Computed values

formula  symmetry  theory  magnetic moment [μB/atom]
MnCr2VTe6  P-31m  DFT-r2SCAN  1.2